{"compound": "amorphous InGaO_x (In/Ga = 1/5)", "system": "O atom (neighbours Ga at 1.84 Å (which has 5 O), Ga at 1.88 Å (4 O), Ga at 2.05 Å (4 O); 2.45 Å from the defect) at an O vacancy with one H 2.2 Å away (charge -1; as H on metal; the missing O was bonded to 3 Ga; the metals nearest to the vacant site are Ga at 1.5 Å, Ga at 1.6 Å, Ga at 2.2 Å, In at 3.2 Å and Ga at 3.4 Å)", "method": "HSE06 on r2SCAN geometries", "remark": "such values missed their lab check; a learned potential made the glass; metals trap two of the electrons, and in HSE06 such forms are almost never as stable as charge +1", "¹⁷O quadrupole coupling constant (C_Q) [MHz]": 6.12, "EFG tensor asymmetry": 0.65}
{"compound": "amorphous InGaZnO4 of low density (5.53 g/cm³)", "system": "O atom (bonded to 2 In and 1 Ga; 3.61 Å from the defect) at interstitial H (charge +1; as a hydroxyl; nearest metals In at 2.5 Å, In at 2.6 Å, Ga at 2.9 Å, In at 3.2 Å and In at 3.5 Å)", "method": "LAK on r2SCAN geometries", "remark": "such values missed their lab check; a learned potential made the glass", "¹⁷O quadrupole coupling constant (C_Q) [MHz]": 4.21}
{"compound": "amorphous 2:1:3 indium-gallium-zinc oxide", "system": "O atom (bonded to 2 In and 2 Zn; 2.93 Å from the defect) at two interstitial H from a split H2 (charge 0; as one H on metal and a hydroxyl; the metals nearest to either H are Zn at 1.7 Å, Zn at 1.8 Å, Zn at 2.2 Å, In at 2.6 Å and In at 2.8 Å)", "method": "r²SCAN", "remark": "such values missed their lab check; a learned potential made the glass", "¹⁷O quadrupole coupling constant (C_Q) [MHz]": 1.26, "EFG tensor asymmetry": 0.45}
{"compound": "amorphous In-Ga oxide (In:Ga = 1:2)", "system": "O atom (bonded to 3 In and 1 Ga; 3.20 Å from the defect) at interstitial H (charge +1; as a hydroxyl; nearest metals In at 2.5 Å, In at 2.5 Å, In at 2.7 Å, Ga at 2.7 Å and Ga at 2.7 Å)", "method": "r²SCAN", "remark": "such values missed their lab check; a learned potential made the glass", "¹⁷O quadrupole coupling constant (C_Q) [MHz]": -1.71, "EFG tensor asymmetry": 0.71}
{"compound": "amorphous 3:2:1 indium-gallium-zinc oxide", "system": "O atom (bonded to 3 In and 1 Zn at 2.11 to 2.32 Å), sample 3, generated by quenching, no defect introduced", "method": "LAK on r2SCAN geometries", "remark": "such values missed their lab check; a learned potential made the glass", "¹⁷O quadrupole coupling constant (C_Q) [MHz]": -3.07}
{"compound": "amorphous Ga-Zn oxide (Ga:Zn = 1:5)", "system": "O atom (bonded to 1 Ga and 2 Zn; 3.40 Å from the defect) at an O vacancy (charge 0; the missing O was bonded to 2 Ga and 1 Zn; nearest metals Ga at 1.3 Å, Ga at 1.5 Å, Zn at 2.6 Å, Zn at 3.1 Å and Zn at 3.1 Å)", "method": "HSE06 on r2SCAN geometries", "remark": "such values missed their lab check; a learned potential made the glass", "¹⁷O quadrupole coupling constant (C_Q) [MHz]": 4.18}
{"compound": "amorphous In2O3 (a-In2O3)", "system": "O atom (bonded to 4 In; 3.79 Å from the defect) at interstitial H (charge -1; as H on metal; nearest metals In at 2.1 Å, In at 2.2 Å, In at 2.4 Å, In at 2.5 Å and In at 3.2 Å)", "method": "LAK on r2SCAN geometries", "remark": "such values missed their lab check; a learned potential made the glass; usually not the lowest form at this charge; includes a lasting rearrangement of the glass", "¹⁷O quadrupole coupling constant (C_Q) [MHz]": -2.41}
{"compound": "amorphous InZnO_x (In/Zn = 2/1)", "system": "O atom (bonded to 4 In; 2.91 Å from the defect) at an O vacancy (charge +2; the missing O was bonded to 3 In; nearest metals In at 2.0 Å, In at 2.3 Å, Zn at 3.3 Å, In at 3.3 Å and In at 3.6 Å)", "method": "HSE06 on r2SCAN geometries", "remark": "such values missed their lab check; a learned potential made the glass; the structure isn't a minimum in HSE06; includes a lasting rearrangement of the glass", "¹⁷O quadrupole coupling constant (C_Q) [MHz]": 2.46}
{"compound": "amorphous Ga2O3", "system": "O atom (bonded to 3 Ga; 3.79 Å from the defect) at interstitial H (charge +1; as a hydroxyl; nearest metals Ga at 2.4 Å, Ga at 2.5 Å, Ga at 2.8 Å, Ga at 3.0 Å and Ga at 3.1 Å)", "method": "r²SCAN", "remark": "such values missed their lab check; a learned potential made the glass; includes a lasting rearrangement of the glass; the sign means little, as η is near 1", "¹⁷O quadrupole coupling constant (C_Q) [MHz]": -4.66, "EFG tensor asymmetry": 0.99}
{"compound": "amorphous InGaO_x (In/Ga = 1/1)", "system": "O atom (bonded to 3 In; to 3 In and 1 Ga without the defect; 2.26 Å from the defect) at an O vacancy with one H 3.2 Å away (charge -1; as H on metal; the missing O was bonded to 3 In and 1 Ga; the metals nearest to the vacant site are Ga at 1.7 Å, In at 1.8 Å, In at 2.5 Å, Ga at 3.6 Å and Ga at 3.7 Å)", "method": "LAK on r2SCAN geometries", "remark": "such values missed their lab check; a learned potential made the glass; metals trap two of the electrons, and in HSE06 such forms are almost never as stable as charge +1", "¹⁷O quadrupole coupling constant (C_Q) [MHz]": 3.57}
{"compound": "amorphous In-Ga-Zn oxide (In:Ga:Zn = 1:2:1)", "system": "O atom (bonded to 1 In, 1 Ga and 1 Zn at 1.81 to 2.11 Å) (the higher in coupling of 2 such), defect-free, quenched sample 7", "method": "r2SCAN with semicore states", "remark": "such values missed their lab check; a learned potential made the glass", "¹⁷O quadrupole coupling constant (C_Q) [MHz]": 5.23}
{"compound": "amorphous In-Ga oxide (In:Ga = 3:1)", "system": "O atom (bonded to 2 In and 1 Ga; 3.18 Å from the defect) at interstitial H (charge +1; as a hydroxyl; nearest metals In at 2.4 Å, In at 2.6 Å, Ga at 2.8 Å, In at 2.8 Å and In at 3.0 Å)", "method": "HSE06 on r2SCAN geometries", "remark": "such values missed their lab check; a learned potential made the glass; includes a lasting rearrangement of the glass", "¹⁷O quadrupole coupling constant (C_Q) [MHz]": 4.36}
{"compound": "amorphous In-Zn oxide (In:Zn = 1:3)", "system": "O atom (bonded to 4 Zn; 2.69 Å from the defect) at an O vacancy holding two H (charge 0; as two H on metals; the missing O was bonded to 4 Zn; nearest metals Zn at 1.7 Å, Zn at 2.0 Å, Zn at 2.5 Å, Zn at 3.1 Å and Zn at 3.4 Å)", "method": "r²SCAN", "remark": "such values missed their lab check; a learned potential made the glass; includes a lasting rearrangement of the glass", "¹⁷O quadrupole coupling constant (C_Q) [MHz]": -3.07, "EFG tensor asymmetry": 0.18}
{"compound": "amorphous 5:1:6 indium-gallium-zinc oxide", "system": "O atom (bonded to 1 In and 3 Zn; to 1 In and 2 Zn without the defect; 2.89 Å from the defect) at an O vacancy (charge +2; the missing O was bonded to 2 In and 2 Zn; nearest metals Zn at 2.1 Å, In at 2.2 Å, In at 2.3 Å, Zn at 2.4 Å and Zn at 3.2 Å)", "method": "HSE06 on r2SCAN geometries", "remark": "such values missed their lab check; a learned potential made the glass", "¹⁷O quadrupole coupling constant (C_Q) [MHz]": -2.95}
{"compound": "amorphous InZnO_x (In/Zn = 1/5)", "system": "O atom (bonded to 1 In and 3 Zn; 3.63 Å from the defect) at interstitial H (charge -1; as a hydroxyl; nearest metals Zn at 2.4 Å, Zn at 2.4 Å, Zn at 2.5 Å, Zn at 2.6 Å and Zn at 2.6 Å)", "method": "r²SCAN", "remark": "such values missed their lab check; a learned potential made the glass; it may ionize in a larger cell; metals trap two of the electrons, and in HSE06 such forms are almost never as stable as charge +1; includes a lasting rearrangement of the glass", "¹⁷O quadrupole coupling constant (C_Q) [MHz]": -2.36, "EFG tensor asymmetry": 0.45}
{"compound": "amorphous InZnO_x (In/Zn = 1/1)", "system": "O atom (bonded to 3 In and 1 Zn at 1.89 to 2.23 Å), sample 5, generated by quenching, no defect introduced", "method": "LAK on r2SCAN geometries", "remark": "such values missed their lab check; a learned potential made the glass", "¹⁷O quadrupole coupling constant (C_Q) [MHz]": -2.20}